Task: estimate the HSE06-D3(BJ)//r2SCAN+rVV10 with a CCSD(T) cluster correction result for the etch step (*O)2Si(CH3)2 + HF(g) + H2O(g) → (*O)SiF(CH3)2 + *OH + H2O(g) (HF breaking the Si-O back bond, with H2O as the proton's relay) on amorphous SiO2 with 4.1 Si-CH3 per nm² (at the Si that starts bonded to O at 1.64, O at 1.65, C at 1.84 and C at 1.85 Å, whose 1.65 Å bond breaks, 1.45 nm² cell) (remark: not checked against measurements; a better way to the gas may need less; may include the release of crowding strain; one patch of a glass that a learned potential made; one site of one small amorphous model).
Answer: desorption energy E_des of the volatile product 0.16 eV

Q: What does r2SCAN+rVV10 give for the reaction H* + H* → H2(g) (recombinative desorption) at neighbouring atoms of two dimers in one row (Si-H and Si-H) on otherwise clean Si(001)-2×1, calculated in a cell of four dimers (surface cell area 1.18 nm²) (remark: not checked against measurements; a bare dimer is flat rather than buckled in some state; a state with two lone dangling bonds may have a lower, spin-polarized form; includes a rearrangement after desorption)?
A: The energy of desorption of the gaseous product is -0.15 eV.

Q: What does RPBE//r2SCAN+rVV10 give for the etch step *NH2 + *NH → *N + NH3(g) (NH3 forming from NH2 and a neighbouring NH; once the site has reacted with 3 HCl) on bare (10-10) surface of GaN (0.99 nm² supercell) (remark: not checked against measurements; a better way to the gas may need less)?
A: The desorption energy E_des of the volatile product is 0.55 eV.

Q: What does r2SCAN+rVV10 give for the etch step (*N)2(*NH)Si(NH2) + HF(g) + HF(g) → (*N)(*NH)SiF(NH2) + *NH + HF(g) (HF breaking the Si-N back bond (to *N), with a second HF as the proton's relay) on a-Si3N4 with 4.3 NH2/nm² and 4.3 NH/nm² (Si site with initial Si-N bond lengths of 1.71, 1.71, 1.81 and 1.85 Å, cleavage of the 1.81 Å bond, 1.16 nm² surface cell) (remark: not checked against measurements; a better way to the gas may need less; its edge-sharing tetrahedra may be unusually reactive; one patch of a glass that a learned potential made; one site of one small amorphous model; the surface is metastable, as it has a lower form)?
A: The desorption energy E_des of the volatile product is 0.59 eV.

Task: estimate the r2SCAN+rVV10 result for the etch step *Hf + *OH + HF(g) → *Hf-F + H2O(g) (HF turning OH into H2O) on amorphous HfO2 surface with an OH density of 6.7 nm⁻² (surface unit cell of 1.19 nm²) (remark: not checked against measurements; a better way to the gas may need less; one patch of a glass that a learned potential made; other bonds change too).
Answer: ΔE_des of the gaseous product 0.97 eV

Q: What does ωB97M-V//r2SCAN+rVV10 with a CCSD(T) cluster correction give for the reaction GeH4(g) + Cl* → GeH3* + HCl(g) (exchange with a surface group; the two bonds swap partners) at a surface Ge atom on Cl-covered Ge(110) (1.36 nm² cell) (remark: not checked against measurements; a state may be no true minimum; includes a rearrangement after desorption; includes the strain of a crowded layer)?
A: The energy of desorption of the gaseous product is -2.18 eV.

Task: estimate the HSE06-D3(BJ)//r2SCAN+rVV10 result for the reaction Ge2H6(g) + Cl* → GeH3* + GeH3Cl(g) (exchange with a surface group; the two bonds swap partners) at a surface Ge atom next to Si on Si(001)-2x1:Cl (surface cell area 2.36 nm²) (remark: not checked against measurements; includes a rearrangement after desorption).
Answer: energy of desorption of the gaseous product -0.02 eV

Q: What does rev-vdW-DF2//r2SCAN+rVV10 give for the etch step *ReF5 + *F → ReF6(g) (the Re is an adatom, and takes F from the terrace) on F-covered Re(0001) (3.8 F atoms per nm² on the terrace) (surface unit cell of 1.05 nm²) (remark: not checked against measurements; the open-shell product is less sure; the product is barely a minimum)?
A: The ΔE_des of the gaseous product is 1.75 eV.